DFT results

When a Ge dangling bond with mixed back-bonding (two Si, one Ge) near SiO₂-covered relaxed Si₀.₂₅Ge₀.₇₅(001) (1.4 Å into the Si0.25Ge0.75 from interface 1, total charge 0, reaction: Ge• + H2O → Ge-OH + H) is calculated with r2SCAN+rVV10 (remark: one path at one site in one model; the released atom ends up bonded, not free; not checked against measurements), the Ea,fwd is 1.46 eV, the activation energy for the reverse reaction, Ea,r is 0.95 eV and the reaction energy, ΔE is 0.50 eV. We ran RPBE on a Si dangling bond (backed by three Si, a centre of the Pb family) near the interface of Si2N2O on Si(001) (0.8 Å into the Si from interface 1, total charge 0, reaction: Si-H → bare Si + H in a nearby bond) (remark: one path at one site in one model; more than one step, with one saddle converged; the same calculation in HSE06 missed its lab check) and found that its Ea,fwd is 2.44 eV and its activation energy for the reverse reaction, Ea,r is 0.75 eV. When host O atom near the interface of a-SiO₂ on a-InGaZnO₄ (5.6 Å into the amorphous SiO2 from interface 2, total charge +1, reaction: among the atoms of O-H, a step that breaks O-H and forms O-H) is calculated with HISS (remark: one path at one site in one model; a more direct path may be much lower; not checked against measurements), the Ea,fwd is 0.50 eV and the activation energy for the reverse reaction, Ea,r is 0.05 eV. We ran HISS on host O atom near the interface of a-Al₂O₃ on a-InGa₃Zn₂O₈ (6.5 Å into the amorphous InGa3Zn2O8 from interface 2, total charge +1, reaction: O-H → H on another O, sought towards the channel's middle) (remark: one path at one site in one model; the reactants have a lower arrangement; not checked against measurements) and found that its Ea,fwd is 0.25 eV and its reaction energy, ΔE is -0.22 eV.